With PBEsol, we obtain for YPdP (F-43m) (remark: without LO-TO splitting) a highest zone-center phonon of 226 cm-1.
With HSE06+D3(BJ), we obtain for BiSb3S4Se2 (Cm) a formation energy of -0.35 eV/atom.